Computed values

crystal  system  method  shortest distance from the molecule's F to the surface's Ti [Å]  height of the precursor's W above the undisturbed layer's top heavy atom [Å]  net Bader charge of the adsorbed molecule [e]
bare TiN(100) slab  WF6 adsorbed on a full inhibitor layer of acetic acid (bound by AcOH → C2H3O2* + ½ H2; 5.6 per nm²), less one molecule per cell,, lateral cell area: 1.78 nm²  r2SCAN+rVV10  2.11  -0.6  -0.97